With r²SCAN+rVV10, we obtain for AsFeS₄ (C2/m) (remark: not the ground state) a mean distance from the Fe site to its 6 nearest neighbours of 2.283 Å.